First-principles data

compound  case  method  remark  result
Mo(110)-(2×1) with 0.5 ML of O in threefold hollow sites  F atom (bonded to 3 Mo of the surface; one of 2 alike) of reacted MoF6 (split into F4Mo (on Mo and O) and 2 × F (on Mo)), coverage 0.89 per nm²  PBEsol ΔSCF on r²SCAN+rVV10 geometries  its lab check passed, but had no case like this; other products may be lower  BE(F 1s) relative to the Fermi edge with single-line experimental calibration 684.67 eV
gaseous FeMe⁻  quintet, anion of: methyliron  ωB97X-D3(BJ)  -  R_Fe–C 2.070 Å
the gas-phase ion-pair formation e⁻ + ScH(OMe)2 → Sc(OMe)2⁺ + H⁻ + e⁻  -  ωB97M-V//ωB97X-D3(BJ)  not checked against measurements  minimum energy thermochemically required for the reaction at 0 K 8.04 eV
short-circuited Mo(110)/ZrO2(001)/Mo(110) capacitor with a polar Pca2_1 film  8 cation planes thick, bcc Mo strained to fit the film, abrupt single-domain model, polarization counted from cubic fluorite  RPBE on r²SCAN+rVV10 geometries  not checked against measurements  out-of-plane electric field Ez inside the film (negative if antiparallel to P) -1.1 MV/cm
monoclinic HfO2(001) on amorphous SiO2  O atom (bonded to 4 Hf at 2.11 to 2.52 Å; 2.5 Å from the defect's centre; 2.6 Å into the monoclinic HfO2 from the interface) at an O vacancy (charge 0; 1.5 Å into the monoclinic HfO2 from the interface) in a stack  PBEsol ΔSCF on HSE06 geometries  atoms' shifts narrowly missed their lab check; one small model of the interface  defect-induced shift in the O 1s binding energy of the same atom 0.04 eV; initial-state contribution to the O 1s core-level shift relative to the same atom without the defect 0.16 eV; final-state relaxation contribution to the O 1s BE shift vs. the same atom with no defect -0.12 eV
gaseous WO2(OH)⁻  singlet, anion of: hydroxodioxotungsten  ωB97X-D3(BJ)  -  ZPVE 0.499 eV; lowest normal-mode frequency (harmonic) 122 cm-1; ω_max (harmonic) 3924 cm-1
amorphous In-Ga-Zn-O (In:Ga:Zn = 5:1:3)  O atom (bonded to 3 In and 1 Zn at 1.96 to 2.41 Å), defect-free, quenched sample 4  r²SCAN with semicore states  such values missed their lab check; a learned potential made the glass  ¹⁷O quadrupolar coupling constant C_Q 2.93 MHz
NO adsorbed on Si-terminated tetragonal WSi2(112)  1.24 nm² cell  rev-vdW-DF2  the surface itself rearranges; at best metastable in rev-vdW-DF2  work function at an adsorbate density of 6.4 nm⁻² 5.89 eV; mean Bader partial charge summed over each adsorbate, at 6.4 adsorbates per square nanometer -2.13 e; work function at an adsorbate density of 7.2 nm⁻² 5.93 eV; mean Bader partial charge summed over each adsorbate, at 7.2 adsorbates per square nanometer -2.14 e; work function at an adsorbate density of 9.6 nm⁻² 5.80 eV; mean Bader partial charge summed over each adsorbate, at 9.6 adsorbates per square nanometer -2.14 e